Calculated properties

[HISS] Ta4Nb in I4/m, (001) surface, 11.5 Å film (remark: doubtful: it includes the strain energy of another functional's geometry): surface energy σ = 2.69 J/m²
[MACE-MPA-0 (machine-learned potential)] PtNi3Al6 in P3m1, (11-20) slab, slab thickness = 4.1 Å: surface energy σ = 1.46 J/m²
[EAM (force field)] Ti6MoCo5 in Immm, (001) slab, slab thickness = 18.8 Å: surface energy σ = 1.63 J/m²
[MACE-MPA-0 (machine-learned potential)] Mg4IrCu2 in R-3m, (0001) slab, slab thickness = 21.1 Å: surface energy σ = 0.81 J/m²
[HSE12s] Ni2H in P-3m1, (10-10) surface, 10.9 Å film (remark: doubtful: it includes the strain energy of another functional's geometry): surface energy σ = -1.93 J/m²
[TM] NbNiAs in Pnma, (100) slab, slab thickness = 9.4 Å (remark: doubtful: it includes the strain energy of another functional's geometry): surface energy σ = 2.66 J/m²
[LDA] ordered Mg0.5Cd0.25Zn0.25Se in Cm, (010) slab, slab thickness = 6.3 Å (remark: doubtful: it includes the strain energy of another functional's geometry): surface energy σ = 0.54 J/m²
[EAM (force field)] TaAu5 in C2/m, (100) slab, slab thickness = 6.0 Å: surface energy σ = 0.71 J/m²
[SevenNet-l3i5+D3(BJ) (machine-learned potential)] Mg3MoN4 in C2/m, (001) surface, 12.1 Å film: surface energy σ = 1.14 J/m²
[optB86b-vdW] YMn2Si2 in I4/mmm, (100) slab, slab thickness = 5.8 Å (remark: doubtful: it includes the strain energy of another functional's geometry): surface energy σ = 2.38 J/m²
[HSE06] Pd2Ni2AgIn5 in P3m1, (11-20) surface, 6.6 Å film (remark: doubtful: it includes the strain energy of another functional's geometry): surface energy σ = 0.97 J/m²
[LDA] IrRhCoAl3 in P4mm, (110) slab, slab thickness = 4.2 Å (remark: doubtful: it includes the strain energy of another functional's geometry): surface energy σ = 2.71 J/m²